Within r²SCAN, an interstitial I atom in TiN (titanium(III) nitride) (space group Fm-3m) (I takes a site of N and pushes that atom out, under 1 bar of I2, if no compound forms) (remark: not checked against measurements; the small cell strains the interstitial, raising its energy) is found to have a base-10 logarithm of the solid solubility of iodine at 100 °C in atoms per matrix atom of -207.7, a base-10 logarithm of the solid solubility of iodine at 400 °C in atoms per matrix atom of -117.2 and a base-10 logarithm of the solid solubility of iodine at 800 °C in atoms per matrix atom of -75.2.